Ba2SrRe2N6 in C2/m, monoclinic by r²SCAN → calculated Eg^dir (with SOC) 2.17 eV